## Be2KLiSb2 (P-3m1, no. 164)
PBEsol on HSE06 bands+SOC results
direction-averaged μe at 300 K: 51.46 cm² V⁻¹ s⁻¹
in-plane (basal) electron mobility at 300 K: 71.15 cm² V⁻¹ s⁻¹
electron mobility (∥ c, 300 K): 12.08 cm² V⁻¹ s⁻¹
directionally averaged hole mobility at 300 K: 134.3 cm² V⁻¹ s⁻¹
300 K ab-plane hole mobility μh: 195.2 cm² V⁻¹ s⁻¹
c-axis μp at 300 K: 12.51 cm² V⁻¹ s⁻¹

## GaInN4Sc2 (Cmmm, no. 65), (100) in-plane biaxial strain of +1.2%
PBEsol on HSE06 bands+SOC results
direction-averaged μe at 300 K: 1255 cm² V⁻¹ s⁻¹
average in-plane electron mobility at 300 K (strain plane): 1173 cm² V⁻¹ s⁻¹
cross-plane electron mobility (normal to the strained plane, 300 K): 1419 cm² V⁻¹ s⁻¹

## S2Sr (Immm, no. 71)
N12 results
min. optical phonon freq. at Γ (imag. as negative): 115.8 cm-1

## BiO6ScSr2 (I4/m, no. 87)
DFT (r2SCAN) results
theoretical density: 6.316 g cm⁻³
mean NN distance: 2.188 Å
a: 5.756 Å
c-axis length: 8.334 Å
⟨d⟩ from the Bi site to its 6 NNs: 2.085 Å

## La2NCl (R-3m), on the lattice of La2CCl
DFT-PBEsol results
N(E) within ~0.2 eV of EF: 0.314 states/eV per atom
average vF: 3.657 10⁵ m/s
Drude ħω_p (rms average over x, y and z): 2.478 eV
intraband plasma energy for polarisation parallel to the basal plane: 2.989 eV
orientationally averaged ρλ figure of merit: 40.55 10⁻¹⁶ Ω m²
ρλ perpendicular to the c-axis: 28.55 10⁻¹⁶ Ω m²

## Cu2HfIr (P4/mmm, no. 123)
rev-vdW-DF2 results
N(E) within ~0.2 eV of EF: 0.761 states/eV per atom
average vF: 3.463 10⁵ m/s

## LaLi2Se4Y (P2/m, no. 10)
r2SCAN+D3(BJ) results
ε∞ (isotropic average): 5.992
zero-frequency electronic refractive index (directional average): 2.448

## Ba2Ca6La3Sr (I4mm, no. 107)
hybrid DFT (HSE06) results
N(E) within ~0.4 eV of EF: 1.166 states/eV per atom